Within EAM (force field), Ta4Mo3 (No. 160) is found to have a Voigt–Reuss–Hill shear modulus of 87.32 GPa, a Hill-averaged Young's modulus of 231.3 GPa, an energy difference ΔE with respect to the C2/m phase of -11.77 meV per atom, a Poisson's ratio νH in the Hill approximation of 0.325, a longitudinal sound speed in the polycrystalline material of 4.860 km s⁻¹ and an isotropic aggregate VS of 2.476 km s⁻¹.